Computed values

Within r2SCAN, Mg substituting for Si in NiSi2 (space group Fm-3m) (1 in 32) (remark: doubtful) is found to have an energy of substitution of -0.46 eV.
N substituting for C (next to 3 Si and 1 W) in WSi5C6 (space group P2) (1 in 12) was studied in HSE06, where its energy of substitution equals -0.51 eV.
Within PBEsol, Ti replacing Y (Ti_Y) in AlB2-type yttrium diboride (1 of 8 replaced) is found to have an energy of substitution of -0.49 eV.
W replacing Y (W_Y) in tetragonal yttrium dicarbide (1 of 16 replaced) was studied in AM05 (remark: doubtful: it includes the strain energy of another functional's geometry), where its energy of substitution equals 4.19 eV.